DFT results

glassy InGaZnO4, O atom (bonded to 2 In and 1 Ga; 3.09 Å from the defect) at an O vacancy holding one H (charge +1; as H on metal; the missing O was bonded to 2 In and 1 Ga; nearest metals Ga at 1.8 Å, In at 2.2 Å, In at 3.0 Å, Ga at 3.7 Å and Ga at 3.7 Å); LAK on r2SCAN geometries (remark: such values missed their lab check; a learned potential made the glass); ¹⁷O quadrupole coupling constant (C_Q) 3.92 MHz
Aurivillius-phase SrBi2Ta2O9 in Cmc21, #36, Hf_Bi defect; r²SCAN; nearest-neighbor Hf-O distance (charge state +1) 1.96 Å; hafnium displacement from the lattice site in the +1 charge state 0.32 Å
low-cristobalite SiO2(101) carrying 4.9 single silanol (≡Si–OH) sites per nm², etch step (*O)2Si(OH)2 + H2O(g) → (*O)Si(OH)3 + *OH (H2O breaking the Si-O back bond, with a neighbouring group of the surface as the proton's relay; once the site has reacted with 1 H2O), 1.63 nm² cell; HSE06-D3(BJ)//r2SCAN+rVV10 (remark: the product has a lower form); calculated HOMO–LUMO gap of the thin slab with the reaction products adsorbed, including surface states 7.54 eV
gas-phase reaction Si(SiMe3)Cl3 → SiCl3 + SiMe3; a collision-limit estimate on r2SCAN-D4//PBE0-D3(BJ) (remark: not checked against measurements); log10 k∞ (s⁻¹), upper bound, 200 °C -15.6; log10 k∞ (s⁻¹), upper bound, 300 °C -9.5; log10 k∞ (s⁻¹), upper bound, 400 °C -5.2
missing oxygen atom near the interface of o-Hf0.5Zr0.5O2(100) on a-Al2O3, 0.0 Å into the amorphous Al2O3 from interface 1, total charge 0, reaction: among the atoms of the O vacancy + H2, a step that breaks Al-H and Al-H and forms Zr-H and Hf-H; HSE06 (remark: one path at one site in one model; a more direct path may be much lower; a higher saddle may be missing; more than one step, with one saddle converged; the products have a lower arrangement; not checked against measurements); reverse reaction barrier 0.95 eV
amorphous HfF4, reaction Hf* + 4 F* + NH3(g) → Hf vacancy + HfF4(NH3)(g) at a top Hf atom (originally bonded to 6 F), 1.39 nm² cell; ωB97M-V//r2SCAN+rVV10 (remark: not checked against measurements; one site of one small amorphous model); total reaction energy per atom removed 1.94 eV
m-Hf0.5Zr0.5O2 (-111) slab in vacuum (P21/c, 6 cation layers), Hf and Zr in alternate planes, bare, doped with 2 La for Hf and 1 O vacancy per 44 Å² cell, dopants in the middle layers; r2SCAN+rVV10 (remark: not checked against measurements); mean effective coordination number (ECoN) of La 6.65; average La bond length 2.407 Å; average Bader charge of La 2.12 e; La–La nearest-neighbour separation 3.63 Å; closest La-to-O-vacancy distance 1.62 Å; average change in bond vectors far from the dopants 0.06 Å
Sr-site-substituted SrTiO3 in the perovskite structure (3 Ba per 4 f.u.), lowest arrangement found, (111) film at 0% biaxial strain, space group Pm, pseudocubic axes a ≤ b ≤ c; PBEsol (remark: not checked against measurements; for one orientation of the dopants; the cell is polar, so this may be a frozen ferroelectric's response; omits the quantum motion that keeps real SrTiO3 non-polar; includes local shifts around the defects); ionic polarisation using formal charges 21.0 μC/cm²
tetragonal WSi2, r2SCAN structure; r²SCAN; vF (Fermi-surface average) 7.81 ×10⁵ m/s
protolytic equilibrium [Pd(OH)2(H2O)2] ⇌ [Pd(OH)3(H2O)]⁻ + H⁺ in aqueous medium; ωB97M-V/SMD//B3LYP-D4 with no outer waters and a literature proton hydration energy (remark: this method missed its lab check; the method's mean absolute error on like measurements is 4.1 log units); pKa (25 °C) 9.0; standard Gibbs free energy change for the reaction at 25 °C 51.2 kJ mol⁻¹
gas-phase dissociative ionization e⁻ + GeH2(NHMe2) → GeH(NHMe2) + H⁺ + 2 e⁻; PBE0-D3(BJ)//ωB97X-D3(BJ) (remark: not checked against measurements); minimum energy thermochemically required for the reaction at 0 K 16.55 eV
a shorted capacitor of wurtzite ZnO (0001) between Al(111) electrodes, 8 cation planes thick, fcc Al strained to fit the film, single domain; PBEsol on r2SCAN+rVV10 geometries (remark: the same calculation in HSE06 missed its lab check; an electrode reconstructed; an interface reacted; sensitive to the k-mesh; carriers spilled into the film in r2SCAN+rVV10, so barriers and fields reflect a pinned band edge, not the interface); electron injection barrier at the electrode from which the polarization points away -0.73 eV; electron Schottky barrier height with polarization pointing toward the interface -0.71 eV; p-type SBH (polarization away from the interface) 1.43 eV; Φp (P pointing toward the interface) 1.42 eV
HfCl4 on the bare copper (111) surface, coverage 1.14 per nm², intact; RPA@PBEsol//r2SCAN+rVV10 (remark: not checked against measurements; the RPA's k-mesh may be too coarse); ΔE_ads (negative means binding) -0.76 eV
As substituting for Si at the coincidence interface of tetragonal WSi2(110) with Ta-terminated WC-type TaN(0001), one solute atom per 0.71 nm², matched at 4:9 surface cells, rotated by 0.2°, TaN strained by 3.1% and 2.3%; RPBE (remark: the same calculation in r2SCAN missed its lab check; an idealized interface, with no sites tried inside the TaN; the conductor would break within itself first); free-surface minus interface segregation energy per solute atom (Rice-Wang, negative = embrittling), with the solute on the TaN fracture surface -2.34 eV
gas-phase dissociative electron attachment e⁻ + TiH(NHMe)3 → Ti(NHMe)3⁻ + H; B2GP-PLYP-D3(BJ)//ωB97X-D3(BJ) (remark: not checked against measurements; a ground state's spin is unsure); minimum energy thermochemically required for the reaction at 0 K 2.99 eV
amorphous Si3N4 with 4.3 NH2 and 4.3 NH per nm², H2O adsorbed on a full inhibitor layer of acetic acid (bound by AcOH + NH2* → C2H3O2* + NH3; 4.3 per nm²), 1.16 nm² cell, gas at 10 Pa; transition-state theory on HSE06-D3(BJ)//r2SCAN+rVV10 (remark: r2SCAN+rVV10 missed its lab check on layers' densities and losses; one patch of a glass that a learned potential made; the slab has a lower form); base-10 logarithm of the equilibrium fractional coverage of the intact adsorbate at 250 °C, without reactions -6.8